r²SCAN predicts that Cu2Cd Laves phase (No. 194) (remark: not checked against measurements) has an AFS (sum of spin-up and spin-down) of 32.2 Å⁻², a mean Fermi velocity vF of 9.51 ×10⁵ m/s and a N(EF) of 0.338 states/(eV atom).
RPBE gives W2CoB2 (No. 71) (remark: not checked against measurements) an AFS (sum of spin-up and spin-down) of 27.5 Å⁻², a mean Fermi velocity vF of 4.00 ×10⁵ m/s and a N(EF) of 0.507 states/(eV atom).
PBEsol predicts that MnP-type IrSi (No. 62) (remark: not checked against measurements; the lattice has imaginary phonons at 295 K in one or more functionals) has an AFS (sum of spin-up and spin-down) of 18.0 Å⁻², a mean Fermi velocity vF of 4.66 ×10⁵ m/s and a N(EF) of 0.346 states/(eV atom).
r²SCAN predicts that VRh3 (No. 221) (remark: not checked against measurements) has an AFS (sum of spin-up and spin-down) of 33.0 Å⁻², a mean Fermi velocity vF of 6.06 ×10⁵ m/s and a N(EF) of 0.516 states/(eV atom).
PBEsol predicts that CsCl-type LiAg (remark: not checked against measurements) has an AFS (sum of spin-up and spin-down) of 32.8 Å⁻², a mean Fermi velocity vF of 11.3 ×10⁵ m/s and a N(EF) of 0.299 states/(eV atom).
RPBE gives L10 CuAu (No. 123) (remark: not checked against measurements; the lattice has imaginary phonons at 295 K in one or more functionals) an AFS (sum of spin-up and spin-down) of 36.7 Å⁻², a mean Fermi velocity vF of 11.6 ×10⁵ m/s and a N(EF) of 0.308 states/(eV atom).
LAK predicts that SrAg2Ge2 (No. 139) (remark: not checked against measurements) has an AFS (sum of spin-up and spin-down) of 18.7 Å⁻², a mean Fermi velocity vF of 9.11 ×10⁵ m/s and a N(EF) of 0.279 states/(eV atom).
TASK gives L12 Al3Li (remark: not checked against measurements) an AFS (sum of spin-up and spin-down) of 35.1 Å⁻², a mean Fermi velocity vF of 13.8 ×10⁵ m/s and a N(EF) of 0.265 states/(eV atom).
TASK gives Ca2Pd3Ge (R-3m) (remark: not checked against measurements) an AFS (sum of spin-up and spin-down) of 15.0 Å⁻², a mean Fermi velocity vF of 7.77 ×10⁵ m/s and a N(EF) of 0.251 states/(eV atom).
TASK predicts that Au2Be (No. 139) (remark: not checked against measurements) has an AFS (sum of spin-up and spin-down) of 34.3 Å⁻², a mean Fermi velocity vF of 14.3 ×10⁵ m/s and a N(EF) of 0.222 states/(eV atom).
TASK predicts that rock-salt SnP (No. 225) (remark: not checked against measurements) has an AFS (sum of spin-up and spin-down) of 32.8 Å⁻², a mean Fermi velocity vF of 15.1 ×10⁵ m/s and a N(EF) of 0.289 states/(eV atom).
PBEsol predicts that YAu2Si2 (No. 139) (remark: not checked against measurements) has an AFS (sum of spin-up and spin-down) of 18.5 Å⁻², a mean Fermi velocity vF of 8.50 ×10⁵ m/s and a N(EF) of 0.256 states/(eV atom).
LAK gives Re2C (No. 194) (remark: not checked against measurements) an AFS (sum of spin-up and spin-down) of 27.4 Å⁻², a mean Fermi velocity vF of 8.76 ×10⁵ m/s and a N(EF) of 0.224 states/(eV atom).
PBEsol predicts that CsCl-type ScAg (remark: not checked against measurements) has an AFS (sum of spin-up and spin-down) of 30.3 Å⁻², a mean Fermi velocity vF of 5.24 ×10⁵ m/s and a N(EF) of 0.743 states/(eV atom).
TASK gives cubic Laves phase Al2La (remark: not checked against measurements) an AFS (sum of spin-up and spin-down) of 17.2 Å⁻², a mean Fermi velocity vF of 5.39 ×10⁵ m/s and a N(EF) of 0.508 states/(eV atom).
RPBE predicts that Li2AgIn (No. 216) (remark: not checked against measurements) has an AFS (sum of spin-up and spin-down) of 29.6 Å⁻², a mean Fermi velocity vF of 10.4 ×10⁵ m/s and a N(EF) of 0.344 states/(eV atom).